DFT results

crystal	space group	theory	mean interband ε2 from 800 to 2500 nm
tetragonal Cu2AcGeSi	I4mm, No. 107	r²SCAN	17
Au5AlBi	P4/mmm	r²SCAN	58
orthorhombic Pt5Cu6Zn intermetallic	Immm, No. 71	r²SCAN	38
tetragonal FeCoAl2 intermetallic	I4/mmm, No. 139	r²SCAN	24
HfZrMnRu	P4mm	r²SCAN	30
hexagonal ThIrGa intermetallic	P-62m, No. 189	r²SCAN	39
tetragonal LaRh2PtB (lanthanum rhodium platinum boride)	P4/mmm, No. 123	r²SCAN	18
MnAl2	Cmmm	r²SCAN	42
RuS	P4/nmm	r2SCAN+rVV10	6.6
monoclinic Nb2Te2S	P2_1/m, No. 11	r²SCAN	13
tetragonal PrAgSb2 (praseodymium silver antimonide)	P4/nmm, No. 129	r2SCAN+rVV10	16
orthorhombic MgAu2 intermetallic	Cmcm, No. 63	r²SCAN	25